r²SCAN predicts that Cd2SnAs4 in #62 has a volumetric mass density of 5.80 g/cm³, a formation energy ΔEcp relative to the most competing phases of 21 meV/atom and a cohesion energy of 2.57 eV per atom.
r²SCAN gives the (0001) facet of CaZn2Sb2 in #164 (remark: on (0001), next to Sb and Zn) a dissociative adsorption barrier of gas-phase H2 (r2SCAN) of 1.294 eV, a r2SCAN final-state (FS) energy of H2 split into neighbouring adsorbates of 1.23 eV and a H2 dissociation TS energy (r2SCAN) of 1.29 eV.
r²SCAN gives wurtz-stannite Li2CdGeO4 a r2SCAN-calculated ε_inf of 3.30.
HSE06 gives Ba4VN4 in #2 a theoretical direct band gap of 0.47 eV.